First-principles data

Formula & Space group & Case & Functional & Remark & Net spin moment (charge -7) [μB] \\
\hline
HfO2 & Pca21 & Mg on Hf's site next to Ta on Hf's site & HSE06 & some electrons of Mg_Hf–Ta_Hf(-7) may be the host's own; Mg_Hf–Ta_Hf(-7) may not be converged & 0 \\